DFT results

crystal & space group & theory & formation energy [eV/atom] \\
\hline
SbSeCl & P6$_3$mc & r2SCAN+D4 & -0.60 \\